Computed values

Within transition-state theory on r²SCAN+rVV10, the reaction C2H5O* → C2H5* + O* at a full inhibitor layer of ethanol (bound by EtOH → C2H5O* + ½ H2; 5.9 per nm²) on clean Mo(110) (1.54 nm² periodic slab model) (remark: this method missed its lab check on layers' densities and losses; the loss may only thin the layer; the product can fall back, so it assumes a further step that takes 1 s; the products may lie far above their lowest places; the reference surface relaxed to a lower form; the top and products are at different molecules of the layer; with estimated vibrations) is found to have a log10 of net reaction events per site per second at 150 °C, disregarding competing reactions of 3.8, a log10 of net reaction events per site per second at 250 °C, disregarding competing reactions of 5.6, a log10 of net reaction events per site per second at 350 °C, disregarding competing reactions of 6.8 and a log10 of net reaction events per site per second at 450 °C, disregarding competing reactions of 6.4.
Within r²SCAN+rVV10, the reaction Ru(EtCp)2 → C14H17Ru* + H* (by C-H scission, on the surface's metal atoms; Ru(EtCp)2 = bis(ethylcyclopentadienyl)ruthenium) at a full inhibitor layer of (dimethylamino)dimethyl(octyl)silane (bound by SiMe2(nOct)(NMe2) → SiC12H28N* + ½ H2; 1.1 per nm²), less one molecule per cell, on bare TiN(100) surface (1.78 nm² periodic slab model) (remark: its electronic state is in doubt) is found to have a Bader charge of the reacting Ti atom at the transition state of 1.87 e, a Bader charge of the reacting C atom at the transition state of -0.35 e and a Bader charge of the reacting H atom at the transition state of -0.20 e.
The reaction C6H15O3Si* + H2O → Si(nPr)(OMe)3 + OH* at a full inhibitor layer of trimethoxy(propyl)silane (bound by Si(nPr)(OMe)3 → SiC6H15O3* + ½ H2; 1.8 per nm²) on clean Pt(111) (10 Pa gas pressure, 1.67 nm² cell) was studied in transition-state theory on r²SCAN+rVV10 (remark: this method missed its lab check on layers' densities and losses), where its Arrhenius activation energy for reaction from the adsorbed state (250 °C) equals 1.48 eV, its log10 of the prefactor of the reaction from the adsorbed state in s⁻¹ at 250 °C equals 12.2, its log10(k/s⁻¹) from the adsorbed state at 250 °C equals -2.1, its log10(k$_{rev}$/s⁻¹) at 250 °C equals 5.6, its E$_{a}$,des of the gaseous product at 250 °C (Arrhenius) equals 1.31 eV and its log10(ν$_{des}$ / s⁻¹) of the gaseous product at 250 °C equals 19.0.
Within transition-state theory on r²SCAN+rVV10, the reaction O-H* + NiCp2 → O-Ni(C5H5)* + CpH (NiCp2 = bis(cyclopentadienyl)nickel) on a-SiO$_{2}$ with an OH site density of 4.1 sites/nm² (10 Pa gas pressure, 1.45 nm² cell) (remark: this method missed its lab check on sticking probabilities; one patch of a glass that a learned potential made; the reference surface relaxed to a lower form; the slab has a lower form) is found to have a log10(k$_{rev}$/s⁻¹) at 250 °C of 8.6 and a decadic logarithm of the reaction probability per incident molecule at 250 °C of -5.8.
Within transition-state theory on optB88-vdW//r²SCAN+rVV10, the reaction [C6H6N]* + Hf(NMe2)4 → NMe2* + [C6H6N]Hf(NMe2)3 (Hf(NMe2)4 = tetrakis(dimethylamido)hafnium) at a full inhibitor layer of aniline (bound by aniline → C6H6N* + ½ H2; 3.5 per nm²), less one molecule per cell, on W(110) + (2×1)-O(3-fold hollow) at θ = 1/2 (10 Pa gas pressure, 1.70 nm² cell) (remark: not checked against measurements; from a constrained structure, not a true saddle; the separated products may be too high; with estimated vibrations) is found to have a log10 of net reaction events per site per second at 150 °C, disregarding competing reactions of -18.9, a log10 of net reaction events per site per second at 250 °C, disregarding competing reactions of -16.6 and a log10 of net reaction events per site per second at 350 °C, disregarding competing reactions of -15.1.
The reaction [C4H11O3P]* + Ru(tmm)(CO)3 → [C4H11O3P]Ru(tmm)(CO)2* + CO (Ru(tmm)(CO)3 = tricarbonyl(trimethylenemethane)ruthenium) at a full inhibitor layer of butylphosphonic acid (bound by BuPO3H2 + OH* → PC4H10O3* + H2O; 3.8 per nm²), less one molecule per cell, on disordered RuO2 layer on Ru(0001), with 3.8 OH per nm² (a model of ruthenium's native oxide) (1.57 nm² cell) was studied in optB88-vdW//r²SCAN+rVV10 (remark: not checked against measurements; its electronic state is in doubt; one patch of a glass that a learned potential made; the reference layer relaxed to a lower form), where its energy change of reaction from isolated reactants to adsorbed products equals 0.69 eV.
The reaction Ru(chd)(CO)3 → Ru(chd)(CO)2* + CO* (Ru(chd)(CO)3 = tricarbonyl(1,3-cyclohexadiene)ruthenium) at a full inhibitor layer of 3-hexyne (bound by hexyne → C6H9* + ½ H2; 2.7 per nm²), less one molecule per cell, on clean Cu(111) (10 Pa gas pressure, 1.48 nm² cell) was studied in transition-state theory on r²SCAN+rVV10 (remark: not checked against measurements; the inhibitors move aside, over an unknown barrier; with estimated vibrations), where its Arrhenius activation energy for reaction from the adsorbed state (250 °C) equals 0.21 eV, its log10 of the prefactor of the reaction from the adsorbed state in s⁻¹ at 250 °C equals 12.5, its log10(k/s⁻¹) from the adsorbed state at 250 °C equals 10.5, its log10(k$_{rev}$/s⁻¹) at 250 °C equals 5.9 and its lg(r$_{f}$ / s⁻¹) per site, reverse reaction excluded, T = 250 °C equals 3.6.
Within transition-state theory on r²SCAN+rVV10, the reaction C4H10N* → C4H9N + H* at a full inhibitor layer of butylamine (bound by BuNH2 → C4H10N* + ½ H2; 2.5 per nm²) on clean Ru(0001) (1.57 nm² periodic slab model) (remark: this method missed its lab check on layers' densities and losses) is found to have a log10(k$_{des}$/s⁻¹) of the gaseous product at 250 °C of 2.8.
The reaction Ru(acac)2* + H2 → RuH(acac)* + Hacac on amorphous TiO2 with 4.1 OH per nm², carrying the product of O-H* + Ru(acac)3 → O-Ru(acac)2* + Hacac (1.46 nm² cell, gas at 10 Pa) was studied in transition-state theory on optB88-vdW//r²SCAN+rVV10 (remark: not checked against measurements; one patch of a glass that a learned potential made; the precursor's own reaction is doubtful; the saddle covers only part of the step), where its log10 of net reaction events per site per second at 150 °C, disregarding competing reactions equals -13.9, its log10 of net reaction events per site per second at 250 °C, disregarding competing reactions equals -10.6, its log10 of net reaction events per site per second at 350 °C, disregarding competing reactions equals -8.3 and its log10 of net reaction events per site per second at 450 °C, disregarding competing reactions equals -6.7.
The reaction [C6H6N]* + HfCl4 → Cl* + [C6H6N]HfCl3 at a full inhibitor layer of aniline (bound by aniline + OH* → C6H6N* + H2O; 3.3 per nm²), less one molecule per cell, on hydroxylated hexagonal La2O3(0001), with 10.0 OH per nm² (1.20 nm² cell) was studied in HSE06-D3(BJ)//r²SCAN+rVV10 (remark: not checked against measurements; from a constrained structure, not a true saddle; the constraint may raise the top; the products lie above the transition state; the slab has a lower form; the surface has many forms, and lower ones may exist), where its apparent barrier (transition state vs. separated reactants) equals -1.45 eV.
The reaction O-H* + Hf(NMe2)4 → O-Hf(NMe2)3* + HNMe2 (Hf(NMe2)4 = tetrakis(dimethylamido)hafnium) at a full inhibitor layer of 1-hexyne (bound by BuCCH + OH* → C6H9* + H2O; 5.0 per nm²), less one molecule per cell, on a-HfO$_{2}$ with an OH site density of 6.7 sites/nm² (1.19 nm² periodic slab model) was studied in r²SCAN+rVV10 (remark: a surface atom is drawn up, over an unknown barrier; an unconfirmed saddle; one patch of a glass that a learned potential made), where its interatomic distance between the reacting hydrogen and nitrogen atoms at the transition state equals 1.47 Å, its interatomic distance between the reacting hafnium and oxygen atoms at the transition state equals 2.20 Å, its interatomic distance between the reacting oxygen and hydrogen atoms at the transition state equals 1.11 Å and its interatomic distance between the reacting hafnium and nitrogen atoms at the transition state equals 2.25 Å.
The reaction PH2(tBu) → PH(tBu)* + H* (PH2(tBu) = (tert-butyl)phosphine) on hydrogen-passivated Si$_{0.5}$Ge$_{0.5}$(100)-(2×1) surface with a single H on every dimer atom (10 Pa gas pressure, 1.22 nm² cell) was studied in transition-state theory on r²SCAN+rVV10 (remark: this method missed its lab check on sticking probabilities; one random arrangement of the alloy), where its Arrhenius activation energy for reaction from the adsorbed state (250 °C) equals 0.83 eV, its log10 of the prefactor of the reaction from the adsorbed state in s⁻¹ at 250 °C equals 12.0, its log10(k/s⁻¹) from the adsorbed state at 250 °C equals 4.0, its log10(k$_{rev}$/s⁻¹) at 250 °C equals 4.1 and its lg(r$_{f}$ / s⁻¹) per site, reverse reaction excluded, T = 250 °C equals -5.5.
The reaction O-H* + MoCl5 → O-MoCl4* + HCl at a full inhibitor layer of trimethoxy(propyl)silane (bound by Si(nPr)(OMe)3 + H* → SiC5H13O2* + CH4O; 1.6 per nm²), less one molecule per cell, on a-Ta$_{2}$O$_{5}$ with an OH site density of 4.7 sites/nm² (10 Pa gas pressure, 1.27 nm² cell) was studied in transition-state theory on r²SCAN+rVV10 (remark: not checked against measurements; one patch of a glass that a learned potential made; the slab has a lower form; with estimated vibrations), where its Arrhenius activation energy for reaction from the adsorbed state (400 °C) equals 0.50 eV, its log10 of the prefactor of the reaction from the adsorbed state in s⁻¹ at 400 °C equals 13.2, its log10(k/s⁻¹) from the adsorbed state at 400 °C equals 9.5, its log10(k$_{rev}$/s⁻¹) at 400 °C equals 9.4 and its decadic logarithm of the reaction probability per incident molecule at 400 °C equals 0.0.
Within HSE06-D3(BJ)//r²SCAN+rVV10, the reaction Si-H* + Ru(dmbd)(CO)3 → Si-Ru(CO)3(dmbd·H)* (Ru(dmbd)(CO)3 = tricarbonyl(2,3-dimethylbutadiene)ruthenium) on (NH$_{2}$ + H)/Si(100)-(2×1) (1 NH$_{2}$ and 1 H per dimer, all NH$_{2}$ on the same side of the row) (1.18 nm² periodic slab model) (remark: not checked against measurements) is found to have an energy change of reaction from isolated reactants to adsorbed products of -0.33 eV.
The reaction O-H* + MoO2(acac)2 → O-MoO2(acac)* + Hacac (MoO2(acac)2 = bis(acetylacetonato)dioxomolybdenum) at a full inhibitor layer of bis(dimethylamino)dimethylsilane (bound by SiMe2(NMe2)2 + H* → SiC4H12N* + C2H7N; 1.8 per nm²) on a-Al$_{2}$O$_{3}$ with an OH site density of 7.2 sites/nm² (1.11 nm² periodic slab model) was studied in HSE06-D3(BJ)//r²SCAN+rVV10 (remark: not checked against measurements; a higher saddle may lie on the way; an unconfirmed saddle; one patch of a glass that a learned potential made; the slab has a lower form), where its apparent barrier (transition state vs. separated reactants) equals -0.02 eV.
The reaction MoCl5 → MoCl4* + Cl* at a full inhibitor layer of butanethiol (bound by BuSH → C4H9S* + ½ H2; 6.1 per nm²) on bare Co(0001) (1.47 nm² cell, gas at 10 Pa) was studied in transition-state theory on optB88-vdW//r²SCAN+rVV10 (remark: not checked against measurements; a surface atom is drawn up, over an unknown barrier; from a constrained structure, not a true saddle; the adsorbed precursor is ionized, so this holds only at about one per cell; with estimated vibrations), where its log10(k/s⁻¹) from the adsorbed state at 400 °C equals -11.7.